hybrid DFT (HSE06) predicts that aluminum-site calcium in sapphire (aluminum oxide) (charge state -1) has a Ca-O bond length (3 nearest O atoms) of 2.06 Å, a harmonic calcium–oxygen stretch constant for the 3 closest oxygen atoms of 12.2 eV/Å², a Ca–O distance (4th to 6th nearest O atoms) of 2.28 Å and a k_stretch(Ca–O) for the 4th–6th nearest O of 3.5 eV/Å². DFT (r2SCAN) predicts that zinc-site calcium in zinc oxide (charge state q = 0) has a Ca-O bond length (3 nearest O atoms) of 2.19 Å, a harmonic calcium–oxygen stretch constant for the 3 closest oxygen atoms of 7.0 eV/Å², a separation between calcium and its 4th closest neighboring oxygen atom of 2.22 Å and a bond-stretching force constant k between Ca and its 4th closest O atom of 5.9 eV/Å².